formula	symmetry	theory	result
Ca3Rh9Sn3Si2	P-62m	r²SCAN	interband ε2 (0.5 eV) 68; interband ε2 (0.75 eV) 29; interband ε2 (1 eV) 28; interband ε2 (1.25 eV) 31; interband ε2 (1.5 eV) 24; interband ε2 (2 eV) 19
Ca2Pt6B	Fm-3m	r²SCAN	interband ε2 (3 eV) 14; interband ε2 (5 eV) 5.7